First-principles data

Compound & Space group & System & Method & Remark & top zone-centre optical mode [cm^-1] \\
\hline
Ba3In2Se6 & I4/mmm & - & vdW-DF-C09 & without LO-TO splitting & 249 \\
C2H7N3O2 & P-1 & at 1 GPa & PET-OMAD-S+D3(BJ) (machine-learned potential) & without LO-TO splitting & 3128 \\
PbSn2S3 & P-3m1 & on the lattice of PbSn2Se3 & vdW-DF2 & without LO-TO splitting & 191 \\
Cs2NaYbI6 & Fm-3m & - & DFT (PBEsol) & without LO-TO splitting & 156 \\
monoclinic BaSr2CdTe4 & P2/m & - & r2SCAN meta-GGA & without LO-TO splitting & 150 \\
orthorhombic In2AlSb3 & Imm2 & - & DFT (PBEsol) & without LO-TO splitting & 300 \\
trigonal Cs3H2F & P-3m1 & - & PET-MAD-S 1.6 (machine-learned potential) & without LO-TO splitting & 737 \\
trigonal PbZn7O8 & P3m1 & - & MACE-MPA-0+D3(BJ) (machine-learned potential) & without LO-TO splitting & 502 \\
SrRh6Sn3Bi & P-6m2 & - & PET-OMAD-S (machine-learned potential) & without LO-TO splitting & 215 \\
trigonal Sr2SH2 & P-3m1 & - & vdW-DF-cx & without LO-TO splitting & 889 \\
rhombohedral SrLa2SnO6 & R-3 & - & DFT (PBEsol) & without LO-TO splitting & 604 \\
orthorhombic MgLa3O & Pmmm & - & SevenNet-0 (machine-learned potential) & without LO-TO splitting & 260 \\
tetragonal carbon diselenide & P42/mnm & - & HSE06+D3 & without LO-TO splitting & 1315 \\
rhombohedral MgCd6S7 & R3m & - & PET-OMAD-S (machine-learned potential) & without LO-TO splitting & 361 \\
W4C3 & R-3m & - & DFT (PBEsol) & without LO-TO splitting & 688 \\
orthorhombic LiSb3O4Cl2 & Amm2 & - & r2SCAN+D4 & without LO-TO splitting & 587 \\
La2Pt5Si2 & P4/mmm & - & r2SCAN meta-GGA & without LO-TO splitting & 349 \\
orthorhombic NiCuAl2 & Imm2 & - & EAM (force field) & doubtful: it relaxed to a cell whose proportions differ from the given one's by over 8%; without LO-TO splitting & 343 \\
tetragonal Ru4IrRhSi2 & P-4m2 & - & PET-OMat-S (machine-learned potential) & without LO-TO splitting & 297 \\
rhombohedral Sc4RhCu2Pb & R-3m & - & PET-OMat-S (machine-learned potential) & without LO-TO splitting & 227 \\
hexagonal HfPo & P63/mmc & - & HSE06 hybrid DFT & without LO-TO splitting & 141 \\
rhombohedral KHfTe2 & R3m & - & HSE06 hybrid DFT & without LO-TO splitting & 183 \\
aluminium monoselenide & - & two-dimensional (2D) nanosheet, in-plane εxx = εyy = -2% & MACE-MPA-0 (machine-learned potential) & without LO-TO splitting & 427 \\
MnOs4Co2Pd & I4/mmm & - & MACE-MPA-0 (machine-learned potential) & without LO-TO splitting & 244 \\
Ba4Pt2AuZn & P-6m2 & - & SevenNet-0 (machine-learned potential) & without LO-TO splitting & 127 \\
cubic Ti6GeSb & Pm-3 & - & MACE-MPA-0 (machine-learned potential) & without LO-TO splitting & 293 \\
cubic TaIrCuIn & F-43m & - & optPBE-vdW & without LO-TO splitting & 171 \\
tetragonal CoAg2Cu2 & I4/mmm & - & DFT (PBEsol) & without LO-TO splitting & 250 \\
rhombohedral HgCdSTe & R3m & biaxially strained by +2% in the (0001) plane, cell otherwise fixed & DFT (PBEsol) & without LO-TO splitting & 247 \\
tetragonal FeCo4Zn2Sn & P4/mmm & - & MACE-MPA-0 (machine-learned potential) & without LO-TO splitting & 245 \\
Pb4SnSeTe4 & I4/mmm & - & GFN1-xTB (tight binding) & without LO-TO splitting & 193 \\
tetragonal Mg2Hg2ZnTe5 & I-4m2 & - & DFT (PBEsol) & without LO-TO splitting & 281 \\